Calculated properties

r2SCAN+rVV10 predicts that hexagonal AgBaP (space group P6_3/mmc, #194) has a density of 5.95 g/cm^3, a decomposition energy ΔEd (compound minus competing phases) of -63 meV atom⁻¹ and a cohesive energy (E_coh) of 3.87 eV atom⁻¹.

r2SCAN meta-GGA gives hcp Pd a density of 11.75 g/cm^3, a decomposition energy ΔEd (compound minus competing phases) of 33 meV atom⁻¹, a cohesive energy (E_coh) of 4.07 eV atom⁻¹ and a density of states at the Fermi energy of 1.37 per eV per atom. As measured, Pd (Fm-3m) has a density of 12 g/cm³ (at STP) and a cohesive energy of 93 kcal/mol, or 4.03 eV per atom (298 K).

r2SCAN meta-GGA predicts that NdMn6Ge6 (space group P6/mmm) has a density of 7.78 g/cm^3, a decomposition energy ΔEd (compound minus competing phases) of 90 meV atom⁻¹ and a density of states at the Fermi energy of 0.35 per eV per atom.

r2SCAN meta-GGA predicts that monoclinic W2CuYO8 (space group P2/c, #13) has a density of 7.35 g/cm^3, a decomposition energy ΔEd (compound minus competing phases) of 14 meV atom⁻¹ and a cohesive energy (E_coh) of 6.34 eV atom⁻¹.

r2SCAN+rVV10 predicts that Ag3VO4 (space group I-42m) has a density of 6.11 g/cm^3, a decomposition energy ΔEd (compound minus competing phases) of 46 meV atom⁻¹ and a cohesive energy (E_coh) of 4.44 eV atom⁻¹.

r2SCAN meta-GGA gives delafossite AlCuO2 (space group R-3m, #166) a density of 5.14 g/cm^3, a decomposition energy ΔEd (compound minus competing phases) of -27 meV atom⁻¹ and a cohesive energy (E_coh) of 5.58 eV atom⁻¹. Experimentally, AlCuO2 (R-3m) has a density of 5.06 g/cm³ (delafossite).

r2SCAN+rVV10 gives CuGa3As2Se2 (space group P-4m2) a density of 5.47 g/cm^3, a decomposition energy ΔEd (compound minus competing phases) of 10 meV atom⁻¹ and a cohesive energy (E_coh) of 3.59 eV atom⁻¹.

r2SCAN+rVV10 predicts that Nb4SiC3 MAX phase has a density of 7.23 g/cm^3, a decomposition energy ΔEd (compound minus competing phases) of 52 meV atom⁻¹, a cohesive energy (E_coh) of 7.52 eV atom⁻¹ and a density of states at the Fermi energy of 0.45 per eV per atom.

r2SCAN meta-GGA gives Y5Ru2 (space group C2/c) a density of 5.88 g/cm^3, a decomposition energy ΔEd (compound minus competing phases) of -6 meV atom⁻¹, a cohesive energy (E_coh) of 5.07 eV atom⁻¹ and a density of states at the Fermi energy of 0.78 per eV per atom.

r2SCAN meta-GGA predicts that rhombohedral Nb2Sr3O8 (space group R-3m, #166) has a density of 4.70 g/cm^3, a decomposition energy ΔEd (compound minus competing phases) of 62 meV atom⁻¹ and a cohesive energy (E_coh) of 6.29 eV atom⁻¹.

r2SCAN meta-GGA predicts that schafarzikite-type NiSb2O4 has a density of 5.79 g/cm^3, a decomposition energy ΔEd (compound minus competing phases) of -20 meV atom⁻¹ and a cohesive energy (E_coh) of 4.38 eV atom⁻¹.

r2SCAN+rVV10 predicts that tetragonal CuBS2 (space group I-42d, #122) has a density of 4.13 g/cm^3, a decomposition energy ΔEd (compound minus competing phases) of -23 meV atom⁻¹ and a cohesive energy (E_coh) of 4.60 eV atom⁻¹.